First-principles data

Task: estimate the r²SCAN+SOC result for intermetallic HfPtPdCu (I-4m2) (+1.6% biaxial strain in the (001) plane).
Answer: atomic volume 16 Å³/atom

Task: estimate the r²SCAN result for CrFePt2Pd2Cu2 (C222) (remark: not the ground state).
Answer: atomic volume 14 Å³/atom

Task: estimate the rVV10 result for NbSn2PtSe8 (niobium tin platinum selenide) (P2/m).
Answer: atomic volume 25 Å³/atom

Q: What does GGA-PBEsol give for K3LuBr6 (potassium lutetium bromide) (C2/m)?
A: The atomic volume is 36 Å³/atom.